| crystal | case | method | result |
|---|---|---|---|
| product complex (PC) of the gas-phase protolysis reaction Co(CH2CHCH2)(CO)3 + (CH3)3CNH2 → Co((CH3)3CNH)(CO)3 + CH3CHCH2 | singlet spin state | ωB97X-V | H-C bond distance (bond that forms during the reaction) 1.10 Å; H-C MBO (bond formed on reaction) 0.95 |
| transition state of the gas-phase protolysis RhCp(CO)2 + CH3SH → Rh(CH3S)(CO)2 + CpH | via the spin-singlet route | ωB97X-D3(BJ) | r_H–C (forming bond) 1.34 Å; Mayer bond index for the forming H-C bond 0.48 |